| compound | symmetry | case | theory | result |
|---|---|---|---|---|
| ZrSnS4 | Imma | (110) surface, 5.1 Å film | DFT-PBEsol | valence band maximum below the vacuum level 6.00 eV |
| A15 triniobium germanide | - | Al atom occupying a Ge lattice site, on 1 of 8 sublattice sites | DFT-PBEsol | energy of substitution 0.61 eV |